An O atom (bonded to 3 In and 1 Zn at 2.08 to 2.36 Å) in amorphous In-Ga-Zn-O (In:Ga:Zn = 3:2:1) (non-defective cell, melt-quench realization 5) was studied in r²SCAN (remark: such values missed their lab check; a learned potential made the glass), where its ¹⁷O NMR quadrupolar coupling parameter C_Q equals 3.55 MHz and its quadrupolar asymmetry parameter ηQ equals 0.49.
Within r²SCAN, an O atom (bonded to 1 Ga and 2 Zn; 3.04 Å from the defect) at an O vacancy holding one H (charge -1; as H on metal; the missing O was bonded to 1 In and 2 Zn; nearest metals Zn at 1.6 Å, Zn at 1.8 Å, In at 1.8 Å, Zn at 2.8 Å and In at 2.9 Å) in amorphous In-Ga-Zn-O (In:Ga:Zn = 1:1:4) (remark: such values missed their lab check; a learned potential made the glass; metals trap two of the electrons, and in HSE06 such forms are almost never as stable as charge +1) is found to have a ¹⁷O NMR quadrupolar coupling parameter C_Q of 4.76 MHz and a quadrupolar asymmetry parameter ηQ of 0.42.